compound	system	theory	remark	result
Ga_i near the amorphous SiO₂/amorphous InGaZnO₄ interface, model 2	0.5 Å into the amorphous InGaZnO4 from interface 2, bonded to 5 O at charge +3, bonded to 1 In + 3 O at charge +1	DFT-HSE06	one site in one model; one charge is only metastable; the glass itself may hold the carrier; includes a wider rearrangement of the stack; the defect moves or rebonds away from this site; not converged with the cell's size; its depth differs with its charge; this method missed its lab check	(+3/+1) charge transition level above the a-InGaZnO₄ VBM 2.84 eV; CTL (+3/+1) depth below the a-InGaZnO₄ CBM -0.22 eV; (+3/+1) charge transition level above the a-SiO₂ VBM 3.57 eV; CTL (+3/+1) depth below the a-SiO₂ CBM 3.90 eV
V_O–N complex near the a-Al₂O₃/a-InGaZnO₄ interface	6.4 Å deep in a-InGaZnO₄, measured from interface 1	TASK	one site in one model; the glass itself may hold the carrier; the passivant doesn't stay bonded at the defect; includes a wider rearrangement of the stack; an unsure charge correction; its depth differs with its charge; the same calculation in HSE06 missed its lab check	(+5/+3) charge transition level above the a-InGaZnO₄ VBM 0.17 eV
C on O's site near the interface of amorphous HfO2 on amorphous InGaZnO4	1.0 Å into the amorphous InGaZnO4 from interface 2	DFT-r2SCAN	one site in one model; one charge is only metastable; the glass itself may hold the carrier; the same calculation in HSE06 missed its lab check	(+4/-2) charge transition level above the a-InGaZnO₄ VBM 2.39 eV; (0/-1) charge transition level above the a-InGaZnO₄ VBM 2.37 eV; (-1/-2) charge transition level above the a-InGaZnO₄ VBM 2.36 eV